First-principles data

Within r2SCAN-L, Li$_{2}$Ge$_{4}$Sb$_{5}$As in Cm is found to have a near-Fermi-level density of states (DOS, window half-width ≈ 0.4 eV) of 0.123 states/eV per atom.